Simulation summary

| Formula | Symmetry | System | Theory | Remark | Result |
|---|---|---|---|---|---|
| triclinic C5H9I4Hg2NO2 | P1, No. 1 | - | rVV10 | - | Voigt–Reuss–Hill shear modulus 4.66 GPa; E_VRH 12.36 GPa; polycrystalline Poisson's ratio ν (Hill average) 0.325; longitudinal wave velocity of the polycrystalline aggregate 2.026 km/s; S-wave velocity of the polycrystalline material 1.031 km/s |
| tetragonal ruthenium germanide RuGe2 | I4/mcm, No. 140 | - | PET-MAD-S 1.6 (machine-learned potential) | - | Voigt–Reuss–Hill shear modulus 63.08 GPa; E_VRH 163.3 GPa; second-order elastic constant C11 212.9 GPa; second-order elastic constant C12 81.04 GPa; second-order elastic constant C13 90.05 GPa; second-order elastic constant C33 249.1 GPa |
| trigonal strontium lead vanadium oxide SrPbV2O8 | P-3, No. 147 | - | PET-MAD-S 1.6+D3(BJ) (machine-learned potential) | - | Voigt–Reuss–Hill shear modulus 20.27 GPa; E_VRH 49.27 GPa; second-order elastic constant C11 43.73 GPa; second-order elastic constant C12 1.33 GPa; second-order elastic constant C13 34.55 GPa; second-order elastic constant C33 108.8 GPa |
| In2Al4P5Sb | P3m1 | - | PET-MAD-S 1.6 (machine-learned potential) | - | Voigt–Reuss–Hill shear modulus 36.17 GPa; E_VRH 92.41 GPa; second-order elastic constant C11 122.9 GPa; second-order elastic constant C12 45.59 GPa; second-order elastic constant C13 36.39 GPa; second-order elastic constant C33 139.9 GPa |
| monoclinic Si2Ge3C | Cm, No. 8 | - | SevenNet-0 (machine-learned potential) | doubtful: it relaxed to a cell whose proportions differ from the given one's by over 8% | Voigt–Reuss–Hill shear modulus 30.22 GPa; E_VRH 81.35 GPa; polycrystalline Poisson's ratio ν (Hill average) 0.346; empirical-model Hv 4.563 GPa; longitudinal wave velocity of the polycrystalline aggregate 5.281 km/s; S-wave velocity of the polycrystalline material 2.561 km/s |
| monoclinic NaHO | - | - | SevenNet-0+D3(BJ) (machine-learned potential) | - | Voigt–Reuss–Hill shear modulus 18.17 GPa; E_VRH 44.75 GPa; polycrystalline Poisson's ratio ν (Hill average) 0.232; longitudinal wave velocity of the polycrystalline aggregate 4.865 km/s; S-wave velocity of the polycrystalline material 2.875 km/s; Debye temperature (elastic) 439.1 K |
| tetragonal intermetallic Sc4LiAg3 | P4/mmm, No. 123 | - | PET-OMAD-S (machine-learned potential) | - | Voigt–Reuss–Hill shear modulus 28.24 GPa; E_VRH 74.14 GPa; second-order elastic constant C11 87.56 GPa; second-order elastic constant C12 59.48 GPa; second-order elastic constant C13 54.33 GPa; second-order elastic constant C33 82.61 GPa |
| Sr2NI | R-3m | - | r2SCAN | - | Voigt–Reuss–Hill shear modulus 28.10 GPa; E_VRH 70.04 GPa; second-order elastic constant C11 89.28 GPa; second-order elastic constant C12 30.13 GPa; second-order elastic constant C13 22.80 GPa |
| monoclinic GaAlBP3 | Cm, No. 8 | - | PET-OMAD-S (machine-learned potential) | - | Voigt–Reuss–Hill shear modulus 58.88 GPa; E_VRH 147.7 GPa; polycrystalline Poisson's ratio ν (Hill average) 0.254; empirical-model Hv 8.890 GPa; longitudinal wave velocity of the polycrystalline aggregate 7.394 km/s; S-wave velocity of the polycrystalline material 4.245 km/s |
| tetragonal AgCuAlInTe4 | I-4, No. 82 | - | r2SCAN | - | Voigt–Reuss–Hill shear modulus 19.56 GPa; E_VRH 51.78 GPa; second-order elastic constant C11 65.74 GPa; second-order elastic constant C12 42.08 GPa; second-order elastic constant C13 40.16 GPa |
| cubic perovskite TlNiF3 | Pm-3m | - | HSE06 | not the ground state | Voigt–Reuss–Hill shear modulus 36.89 GPa; E_VRH 96.07 GPa; second-order elastic constant C11 128.5 GPa; second-order elastic constant C12 57.13 GPa; second-order elastic constant C44 37.70 GPa; highest spin moment of any atom 1.831 Bohr magnetons |
| CrPd5Cu2 | I4/mmm | on the lattice of CrNi5Cu2 | MACE-MPA-0 (machine-learned potential) | - | Voigt–Reuss–Hill shear modulus 137.5 GPa; E_VRH 377.7 GPa; second-order elastic constant C11 594.6 GPa; second-order elastic constant C12 477.5 GPa; second-order elastic constant C13 441.3 GPa; second-order elastic constant C33 583.8 GPa |
| PbCr2O5 | P21/m | - | CHGNet 0.3.0 (machine-learned potential) | not the ground state | Voigt–Reuss–Hill shear modulus 18.70 GPa; E_VRH 48.03 GPa; polycrystalline Poisson's ratio ν (Hill average) 0.284; longitudinal wave velocity of the polycrystalline aggregate 3.284 km/s; S-wave velocity of the polycrystalline material 1.804 km/s; Debye temperature (elastic) 247.7 K |
| hexagonal cesium silver gold selenide Cs2AgAuSe2 | P-6m2, No. 187 | - | vdW-DF3-opt1 | - | Voigt–Reuss–Hill shear modulus 16.57 GPa; E_VRH 42.92 GPa; second-order elastic constant C11 74.29 GPa; second-order elastic constant C12 42.89 GPa; second-order elastic constant C13 15.61 GPa; second-order elastic constant C33 42.72 GPa |
| rhombohedral ordered AgTa0.5Nb0.5O3 | R3, No. 146 | - | MACE-MPA-0 (machine-learned potential) | - | Voigt–Reuss–Hill shear modulus 39.14 GPa; E_VRH 106.2 GPa; second-order elastic constant C11 201.9 GPa; second-order elastic constant C12 103.2 GPa; second-order elastic constant C13 82.65 GPa; second-order elastic constant C33 176.9 GPa |
| tetragonal Cs4KCuO2S | P4/mmm, No. 123 | - | PBEsol | - | Voigt–Reuss–Hill shear modulus 8.17 GPa; E_VRH 21.93 GPa; second-order elastic constant C11 40.18 GPa; second-order elastic constant C12 10.57 GPa; second-order elastic constant C13 13.73 GPa |